{"formula": "Ni₇Co₅Fe₄", "sg": "No. 10", "case": "zinc substituting for iron (site 4 of 4), 1 in 8", "xc": "PET-OMat-S (machine-learned potential)", "substitutional energy [eV]": 0.01}
{"formula": "Ag₃Pt", "sg": "No. 221", "case": "calcium substituting for silver, 1 in 24", "xc": "DFT-r2SCAN", "substitutional energy [eV]": -1.52}
{"formula": "Hg3Se2Te", "sg": "Pmm2", "case": "Sb substituting for Te, 1 in 4", "xc": "DFT-PBEsol", "substitutional energy [eV]": 0.87}
{"formula": "ZnRuTi₂", "sg": "No. 123", "case": "gallium substituting for zinc, 1 in 8", "xc": "DFT-PBEsol", "substitutional energy [eV]": -0.59}
{"formula": "Bi₃SbSe₃", "sg": "No. 11", "case": "magnesium substituting for bismuth (next to 1 Sb and 5 Se), 1 in 12", "xc": "DFT (LDA)", "remark": "doubtful: it includes the strain energy of another functional's geometry", "substitutional energy [eV]": -0.81}
{"formula": "CrPO₅", "sg": "No. 9", "case": "vanadium substituting for chromium, 1 in 4", "xc": "DFT-r2SCAN", "substitutional energy [eV]": -2.33}
{"formula": "Pb3Zr2TiO9", "sg": "Cm", "case": "Ag substituting for Pb (7-fold site), 1 in 9", "xc": "DFT-PBEsol", "substitutional energy [eV]": 3.55}
{"formula": "c-Zr3N4", "sg": "I-43d", "case": "Mn substituting for Zr, 1 in 12", "xc": "DFT (LDA)", "remark": "doubtful: it includes the strain energy of another functional's geometry", "substitutional energy [eV]": 5.83}